Simulation summary

## Pb6SeS5 [No. 12], ε_biax = +1.5% in the (010) plane, all other strains zero
LDA results
E_strained − E_unstrained: 4.694 meV/atom
mean in-plane stress (negative in compression): 2.019 GPa

## MgZn2O3 [Imm2], +2.4% uniaxial strain along [001], other dimensions held
rigid-ion Morse (force field) results
E_strained − E_unstrained: 3.298 meV/atom
longitudinal stress in uniaxial tension (+) or compression (−): 3.703 GPa

## antifluorite Na2S [Fm-3m], +0.8% biaxial strain in the (001) plane
r2SCAN results
E_strained − E_unstrained: 0.498 meV/atom
mean in-plane stress (negative in compression): 0.592 GPa

## TaMoSe4, two-dimensional crystal, ε_biax = -2.4% in plane
SevenNet-l3i5 (machine-learned potential) results
E_strained − E_unstrained: 15.02 meV/atom
mean in-plane 2D stress (positive = tensile): -3.078 N/m

## In2AlAsSb2 [Imm2], -3% biaxial strain in the (001) plane
SevenNet-0 (machine-learned potential) results
E_strained − E_unstrained: 9.478 meV/atom
mean in-plane stress (negative in compression): -1.630 GPa

## 2H-tungsten(IV) selenide, -2.25% (0001) biaxial strain
rev-vdW-DF2 results
E_strained − E_unstrained: 15.44 meV/atom
mean in-plane stress (negative in compression): -5.442 GPa

## WMoSe3Te, two-dimensional crystal, uniaxial ε = +0.75% along the shortest lattice translation
PBE results
E_strained − E_unstrained: 0.581 meV/atom
in-plane uniaxial stress (+ tensile, − compressive): 0.741 N/m

## Ge5Si3 [No. 156], +1.2% (0001) biaxial strain
PET-OMat-S (machine-learned potential) results
E_strained − E_unstrained: 3.341 meV/atom
mean in-plane stress (negative in compression): 1.938 GPa